Simulation summary

Crystal, System, Method, Remark, Result
Ge_Si defect 0.7 Å beneath the Si/Ti-terminated (210) surface of TiSi, cell axes ordered b < c < a, rev-vdW-DF2, this method missed its lab check on pure metals, "substitution energy (Ge taken from solid Ge, Si returned to solid Si) 0.08 eV; segregation energy (from the like site 5.0 Å deep, negative if this site is favored) -0.29 eV"
single Nb_Si defect 5.3 Å beneath the Si-terminated ZrSi₂(021) surface, "c < a < b setting, Nb moves off the lattice site on relaxation", r2SCAN+rVV10 on rescaled rev-vdW-DF2 geometries, the same calculation in rev-vdW-DF2 missed its lab check on pure metals, "substitution energy (Nb taken from solid Nb, Si returned to solid Si) 2.61 eV"
Zr substituting for one Si atom in the top layer of Si/Ti-terminated Ti₅Si₃(0001), -, r2SCAN+rVV10 on rescaled rev-vdW-DF2 geometries, the same calculation in rev-vdW-DF2 missed its lab check on pure metals; the slab may have a lower magnetic state, "substitution energy (Zr taken from solid Zr, Si returned to solid Si) 2.75 eV; segregation energy (from the like site 5.1 Å deep, negative if this site is favored) -1.43 eV"
single Mo-for-Si substitution 0.5 Å deep in the Si/Ti-terminated C54-TiSi₂(131) slab, lattice parameters a < b < c, rev-vdW-DF2, this method missed its lab check on pure metals, "substitution energy (Mo taken from solid Mo, Si returned to solid Si) 0.82 eV; segregation energy (from the like site 4.6 Å deep, negative if this site is favored) -0.87 eV"
Si-terminated NbSi₂(101̄2) with one Nb atom 4.1 Å below the surface replaced by Pd, -, rev-vdW-DF2, this method missed its lab check on pure metals, "substitution energy (Pd taken from solid Pd, Nb returned to solid Nb) 1.73 eV"
H in place of one W atom 3.1 Å below the W(100) surface, "H sits at the side of the vacancy, whose formation is included", RPBE on rescaled rev-vdW-DF2 geometries, the same calculation in rev-vdW-DF2 missed its lab check on pure metals, "substitution energy (H taken from gaseous ½ H2, W returned to solid W) 2.91 eV; segregation energy (from the like site 4.6 Å deep, negative if this site is favored) -0.48 eV"
Zr substituting for one N atom 4.3 Å below the (100) surface of TiN, Zr does not stay on-site when relaxed, r2SCAN+rVV10 on rescaled rev-vdW-DF2 geometries, the same calculation in rev-vdW-DF2 missed its lab check on pure metals, "substitution energy (Zr taken from solid Zr, N returned to gaseous NH3 minus 3/2 H2) 11.70 eV"
one Pd atom filling a monovacancy 4.6 Å beneath the Nb(110) surface, -, rev-vdW-DF2, this method missed its lab check on pure metals, "substitution energy (Pd taken from solid Pd, Nb returned to solid Nb) -0.89 eV"
Hf on W's site in amorphous W39Si23N38, mean over sites, r2SCAN meta-GGA, not checked against measurements; a learned potential made the glass, substitution energy (against bulk Hf and bulk W) -1.96 eV
I-doped Ru(101̄1) (one substitutional I in the topmost layer), I does not stay on-site when relaxed, rev-vdW-DF2, "this method missed its lab check on pure metals; metastable, as the impurity lies lower away from the site", "substitution energy (I taken from gaseous HI minus ½ H2, Ru returned to solid Ru) -1.61 eV; segregation energy (from the like site 4.4 Å deep, negative if this site is favored) -5.11 eV"
substitutional zirconium on an iridium site in a-Ir₄₅Ta₅₅, "sample mean, one value per site", PBEsol on r2SCAN geometries, not checked against measurements; a learned potential made the glass; only 2 sites gave a value, substitution energy (against bulk Zr and bulk Ir) 1.02 eV
single As_Al defect 2.9 Å beneath the Al-terminated NiAl(100) surface, -, rev-vdW-DF2, this method missed its lab check on pure metals; the clean slab may be magnetic, "substitution energy (As taken from gaseous AsH3 minus 3/2 H2, Al returned to solid Al) 0.88 eV"
single Sc-for-Si substitution 0.6 Å beneath the terminating Ni layer of δ-Ni₂Si(100), lattice parameters b < a < c, RPBE on rescaled rev-vdW-DF2 geometries, the same calculation in rev-vdW-DF2 missed its lab check on pure metals; the clean slab may be magnetic, "substitution energy (Sc taken from solid Sc, Si returned to solid Si) 0.74 eV"
substitutional zinc on an copper site in a-Cu₅₀Zr₅₀, "sample mean, one value per site", PBEsol on r2SCAN geometries, not checked against measurements; a learned potential made the glass, substitution energy (against bulk Zn and bulk Cu) -0.11 eV
substitutional gallium on an tantalum site in a-Ta₄₀W₃₅Si₂₅, "sample mean, one value per site", RPBE on r2SCAN geometries, not checked against measurements; a learned potential made the glass; only 2 sites gave a value, substitution energy (against bulk Ga and bulk Ta) 0.93 eV
K on W's site in amorphous W50Si20N30, mean over sites, RPBE on r2SCAN geometries, not checked against measurements; a learned potential made the glass; the glass settled further at some sites, substitution energy (against bulk K and bulk W) 3.50 eV